First-principles data

Calculations on tetragonal RhCo₄(001) (I4/mmm, #139) (8.7-Å-thick slab) with DFT-PBEsol yield an average nearest-neighbor distance of 2.411 Å, a film thickness measured between the outermost atomic centers of 6.878 Å and a smallest interatomic separation of 2.379 Å. With DFT (r2SCAN), we obtain for tetragonal BaRuZnP(100) (P4/nmm, #129) (5.9-Å-thick slab) an average nearest-neighbor distance of 2.593 Å, a film thickness measured between the outermost atomic centers of 4.469 Å and a smallest interatomic separation of 2.271 Å. With hybrid DFT (HSE06), we obtain for the (110) surface of Rb4KI5 (I4/mmm) (14.5 Å film) an average nearest-neighbor distance of 3.639 Å, a film thickness measured between the outermost atomic centers of 11.21 Å and a smallest interatomic separation of 3.519 Å. With DFT (r2SCAN), we obtain for triclinic CrAu₈Ag₂(100) (P1̄, #2) (9.8-Å-thick slab) (remark: not the ground state) an average nearest-neighbor distance of 2.786 Å, a film thickness measured between the outermost atomic centers of 8.927 Å and a smallest interatomic separation of 2.712 Å. Calculations on an ultrathin sheet of monoclinic Nb₂MoTe₆ (C2/m, #12) (2-layer-thick film) with r²SCAN+D3(BJ) yield an average nearest-neighbor distance of 2.723 Å, a z_max − z_min of the atomic positions of 11.00 Å and a mean interlayer spacing ⟨d⟩ of 6.981 Å. Calculations on a (100) slab of YNi₂Sb₂ (film thickness ~9 Å, plane indexed on the ordered lattice, Pd replacing the outermost Ni atoms) with DFT-PBEsol yield an average nearest-neighbor distance of 2.573 Å, a z_max − z_min of the atomic positions of 7.382 Å and a d_NN between a substituted site and the rest of the film of 2.570 Å. With DFT (r2SCAN), we obtain for orthorhombic Zr₃NbN₃(001) (Cmcm, #63) (4.6-Å-thick slab) an average nearest-neighbor distance of 2.196 Å, a film thickness measured between the outermost atomic centers of 2.482 Å and a smallest interatomic separation of 2.164 Å. Calculations on tetragonal V₅GaAl₂(100) (I4/mmm, #139) (7.3-Å-thick slab) with DFT (r2SCAN) yield an average nearest-neighbor distance of 2.545 Å, a film thickness measured between the outermost atomic centers of 5.796 Å and a smallest interatomic separation of 2.469 Å. Calculations on orthorhombic Fr₄RbBr₅(100) (Immm, #71) (10.2-Å-thick slab) with hybrid DFT (HSE06) yield an average nearest-neighbor distance of 3.527 Å, a film thickness measured between the outermost atomic centers of 7.744 Å and a smallest interatomic separation of 3.334 Å. With hybrid DFT (HSE06), we obtain for monoclinic HgIn₂PbCl₄(010) (C2/m, #12) (6.5-Å-thick slab) an average nearest-neighbor distance of 2.874 Å, a film thickness measured between the outermost atomic centers of 5.120 Å and a smallest interatomic separation of 2.715 Å. With DFT (r2SCAN), we obtain for rhombohedral Ru₃PtAl₄(112̄0) (R3̄m, #166) (6.3-Å-thick slab) an average nearest-neighbor distance of 2.543 Å, a film thickness measured between the outermost atomic centers of 4.298 Å and a smallest interatomic separation of 2.515 Å. Calculations on tetragonal YScAs(100) (P4/nmm, #129) (4.1-Å-thick slab) with DFT (r2SCAN) yield an average nearest-neighbor distance of 2.828 Å, a film thickness measured between the outermost atomic centers of 2.313 Å and a smallest interatomic separation of 2.824 Å.